DFT results

With transition-state theory on optB88-vdW//r2SCAN+rVV10, we obtain for MoO2Cl2 adsorbed on a full inhibitor layer of ethanol (bound by EtOH → C2H5O* + ½ H2; 4.2 per nm²), less one molecule per cell, on bare Pt(111) surface (1.67 nm² of surface per supercell) (remark: not checked against measurements; with estimated vibrations) an E_a(molecular desorption, 400 °C) in the Arrhenius rate law of 0.84 eV, a lg(k_des/s⁻¹), molecular desorption, T = 250 °C of 8.8, a lg(k_des/s⁻¹), molecular desorption, T = 400 °C of 10.6 and a lg(k_des/s⁻¹), molecular desorption, T = 550 °C of 11.7.

With transition-state theory on HSE06-D3(BJ)//r2SCAN+rVV10, we obtain for bis(ethylcyclopentadienyl)ruthenium adsorbed on OH- and NH-terminated β-Si3N4(0001) (6.0 OH/nm², 6.0 NH/nm²) (1.50 nm² of surface per supercell) (remark: not checked against measurements; the slab has a lower form) an E_a(molecular desorption, 250 °C) in the Arrhenius rate law of 0.83 eV, a lg(k_des/s⁻¹), molecular desorption, T = 150 °C of 7.9, a lg(k_des/s⁻¹), molecular desorption, T = 250 °C of 9.8, a lg(k_des/s⁻¹), molecular desorption, T = 350 °C of 11.1 and a lg(k_des/s⁻¹), molecular desorption, T = 450 °C of 12.0.

Calculations on H2 adsorbed on a full inhibitor layer of (diethylamino)trimethylsilane (bound by SiMe3(NEt2) + H* → SiC3H9* + C4H11N; 0.7 per nm²) on methylated a-SiO2 slab modeling SiOCH, bearing 2.8 Si-CH3 groups and 1.4 OH groups per nm² (1.45 nm² of surface per supercell) with transition-state theory on optB88-vdW//r2SCAN+rVV10 (remark: r2SCAN+rVV10 missed its lab check on layers' densities and losses; one patch of a glass that a learned potential made; the slab may have a lower form) yield an E_a(molecular desorption, 250 °C) in the Arrhenius rate law of 0.02 eV, a lg(k_des/s⁻¹), molecular desorption, T = 150 °C of 12.5, a lg(k_des/s⁻¹), molecular desorption, T = 250 °C of 12.5, a lg(k_des/s⁻¹), molecular desorption, T = 350 °C of 12.6 and a lg(k_des/s⁻¹), molecular desorption, T = 450 °C of 12.5.

Calculations on bis(ethylcyclopentadienyl)ruthenium adsorbed on a-TiO2 with an OH site density of 4.1 sites/nm² (1.46 nm² of surface per supercell) with transition-state theory on rev-vdW-DF2//r2SCAN+rVV10 (remark: not checked against measurements; one patch of a glass that a learned potential made) yield an E_a(molecular desorption, 250 °C) in the Arrhenius rate law of 0.98 eV, a lg(k_des/s⁻¹), molecular desorption, T = 150 °C of 5.8, a lg(k_des/s⁻¹), molecular desorption, T = 250 °C of 8.1, a lg(k_des/s⁻¹), molecular desorption, T = 350 °C of 9.6 and a lg(k_des/s⁻¹), molecular desorption, T = 450 °C of 10.7.

With transition-state theory on rev-vdW-DF2//r2SCAN+rVV10, we obtain for isopropoxodimethylaluminium adsorbed on a full inhibitor layer of acetylacetone (enol) (bound by Hacac → C5H7O2* + ½ H2; 2.5 per nm²), less one molecule per cell, on bare Ru(0001) (1.57 nm² cell) (remark: not checked against measurements; with estimated vibrations) an E_a(molecular desorption, 250 °C) in the Arrhenius rate law of 1.39 eV, a lg(k_des/s⁻¹), molecular desorption, T = 150 °C of 3.0, a lg(k_des/s⁻¹), molecular desorption, T = 250 °C of 6.2 and a lg(k_des/s⁻¹), molecular desorption, T = 350 °C of 8.4.

Calculations on (diethylamino)trimethylsilane adsorbed on a-Al2O3 with an OH site density of 7.2 sites/nm² (1.11 nm² of surface per supercell) with transition-state theory on ωB97M-V//r2SCAN+rVV10 (remark: not checked against measurements; one patch of a glass that a learned potential made; the slab has a lower form) yield an E_a(molecular desorption, 250 °C) in the Arrhenius rate law of 1.02 eV, a lg(k_des/s⁻¹), molecular desorption, T = 150 °C of 6.8, a lg(k_des/s⁻¹), molecular desorption, T = 250 °C of 9.1, a lg(k_des/s⁻¹), molecular desorption, T = 350 °C of 10.7 and a lg(k_des/s⁻¹), molecular desorption, T = 450 °C of 11.8.

Calculations on MoCl5 adsorbed on a full inhibitor layer of butylphosphonic acid (bound by BuPO3H2 → PC4H10O3* + ½ H2; 5.4 per nm²), less one molecule per cell, on bare W(110) surface (1.48 nm² of surface per supercell) with transition-state theory on optB88-vdW//r2SCAN+rVV10 (remark: not checked against measurements; the adsorbed precursor is ionized, so this holds only at about one per cell; the reference layer relaxed to a lower form; with estimated vibrations) yield an E_a(molecular desorption, 400 °C) in the Arrhenius rate law of 2.28 eV, a lg(k_des/s⁻¹), molecular desorption, T = 250 °C of -5.2, a lg(k_des/s⁻¹), molecular desorption, T = 400 °C of -0.3 and a lg(k_des/s⁻¹), molecular desorption, T = 550 °C of 2.8.

Calculations on MoOCl4 adsorbed on a full inhibitor layer of butanethiol (bound by BuSH → C4H9S* + ½ H2; 5.6 per nm²), less one molecule per cell, on clean TiN(100) (1.78 nm² of surface per supercell) with transition-state theory on r2SCAN+rVV10 (remark: not checked against measurements; it binds more strongly between the inhibitors; rates may be too high at low temperature; the adsorbed precursor is ionized, so this holds only at about one per cell; the reference layer relaxed to a lower form; with estimated vibrations) yield an E_a(molecular desorption, 400 °C) in the Arrhenius rate law of 1.20 eV, a log10(ν_des / s⁻¹) for desorption of the intact molecule at 400 °C of 16.6, a lg(k_des/s⁻¹), molecular desorption, T = 250 °C of 5.0, a lg(k_des/s⁻¹), molecular desorption, T = 400 °C of 7.6 and a lg(k_des/s⁻¹), molecular desorption, T = 550 °C of 9.2.